formula  space group  method  result
PdAl₂  Fm3̄m  DFT (r2SCAN)  root-mean-square displacement of Pd along one axis at 0 K 0.038 Å; root-mean-square displacement of Al along one axis at 0 K 0.054 Å
Ca₂MnTa₂O₈  C2/c  r2SCAN+U  root-mean-square displacement of Ca along one axis at 0 K 0.050 Å; root-mean-square displacement of Mn along one axis at 0 K 0.047 Å; root-mean-square displacement of Ta along one axis at 0 K 0.029 Å; root-mean-square displacement of O along one axis at 0 K 0.058 Å